Task: estimate the r2SCAN result for an O atom (bonded to 3 In and 1 Zn; 3.53 Å from the defect) at interstitial H (charge -1; as H on metal; nearest metals Zn at 1.7 Å, In at 1.9 Å, Zn at 2.7 Å, In at 2.9 Å and Ga at 3.3 Å) in InGaZnO4 with an amorphous structure (remark: not checked against measurements; a learned potential made the glass; usually not the lowest form at this charge; includes a lasting rearrangement of the glass; without the cell's charged background, about 0.2 eV higher per unit of positive charge; with the core hole its sign may differ).
Answer: initial-state O 1s core-level binding energy shift relative to the O average in the defect-free film -0.05 eV and initial-state O 1s core-level shift (CLS) from the same atom's binding energy in the pristine structure -0.05 eV